DFT results

HSE06 on r²SCAN geometries predicts that an O atom (bonded to 2 In and 2 Zn; 3.76 Å from the defect) at interstitial H (charge +1; as a hydroxyl; nearest metals Zn at 2.3 Å, Zn at 2.4 Å, In at 2.6 Å, In at 2.8 Å and In at 2.9 Å) in a-InZnO (In:Zn = 1:3) (remark: such values missed their lab check; a learned potential made the glass; the sign means little, as η is near 1) has a C_Q (e²qQ/h) of ¹⁷O of 2.68 MHz.